Zn$_4$CaS$_4$Se (space group R3m); r2SCAN; electron effective mass m* 0.20 m_e